Calculated properties

Compound; Symmetry; Method; Formation energy from the elements [eV/atom]
HfZr3Pt8; Immm; PET-OMAD-S (machine-learned potential); -1.00